Q: What does r2SCAN+U give for V$_{4}$CaO$_{9}$ (P4/n) (element: O, face: (1 0 0))?
A: The energy of a vacancy of O in a face is 3.38 eV.

Task: estimate the r2SCAN+U result for W$_{2}$ZnO$_{6}$ (Pmn2$_{1}$).
Answer: energy of a vacancy of O in a face 4.28 eV

Q: What does r2SCAN+U give for V$_{3}$InO$_{9}$ (C2/c)?
A: The energy of a vacancy of O in a face is 3.24 eV.

Task: estimate the r2SCAN result for Ruddlesden–Popper Mn$_{2}$Ca$_{3}$O$_{7}$ (Cmc2$_{1}$) (element: O).
Answer: energy of a vacancy of O in a face 3.15 eV

Task: estimate the r2SCAN result for VCa$_{5}$O$_{6}$ (C2/m).
Answer: energy of a vacancy of O in a face 6.09 eV